With GGA-PBEsol, we obtain for tetragonal La2TaIr3Si4 (#115) an electronic DOS in a window of about ±0.4 eV centered on the Fermi energy of 0.579 states/eV per atom.